DFT results

crystal	system	method	remark	ΔEB(O 1s, initial state) with respect to the pristine-film O average [eV]	initial-state O 1s core-level shift (CLS) from the same atom's binding energy in the pristine structure [eV]
In2O3 with an amorphous structure	O atom (bonded to 4 In; 2.76 Å from the defect) at an O vacancy (charge +2; the missing O was bonded to 4 In; nearest metals In at 2.4 Å, In at 2.4 Å, In at 2.4 Å, In at 2.5 Å and In at 3.1 Å)	r²SCAN	not checked against measurements; a learned potential made the glass; without the cell's charged background, about 0.2 eV higher per unit of positive charge; with the core hole its sign may differ	-0.41	0.27
Ga-Zn-O in the amorphous phase (Ga:Zn at. ratio 1:2)	O atom (bonded to 1 Ga and 3 Zn; 3.91 Å from the defect) at an O vacancy (charge 0; the missing O was bonded to 3 Ga and 1 Zn; nearest metals Ga at 1.6 Å, Ga at 1.7 Å, Ga at 2.1 Å, Zn at 2.4 Å and Ga at 3.1 Å)	r²SCAN	not checked against measurements; a learned potential made the glass; with the core hole its sign may differ	0.37	0.07
In-Ga-Zn oxide (amorphous, 1:1:2 metal atomic ratio)	O atom (bonded to 2 Ga and 1 Zn; 3.58 Å from the defect) at interstitial H (charge -1; as H on metal; nearest metals Ga at 1.7 Å, In at 1.9 Å, Zn at 2.8 Å, Zn at 2.9 Å and Zn at 3.2 Å)	r²SCAN	not checked against measurements; a learned potential made the glass; usually not the lowest form at this charge; without the cell's charged background, about 0.2 eV higher per unit of positive charge; with the core hole its sign may differ	0.17	0.02
In-Ga-O in the amorphous phase (In:Ga at. ratio 3:1)	O atom (bonded to 3 In; 3.12 Å from the defect) at an O vacancy holding one H (charge -1; as H on metal; the missing O was bonded to 4 In; nearest metals In at 2.0 Å, In at 2.3 Å, In at 2.3 Å, In at 2.3 Å and In at 3.6 Å)	r²SCAN	not checked against measurements; a learned potential made the glass; it may ionize in a larger cell; metals trap two of the electrons, and in HSE06 such forms are almost never as stable as charge +1; without the cell's charged background, about 0.2 eV higher per unit of positive charge; with the core hole its sign may differ	-0.18	-0.08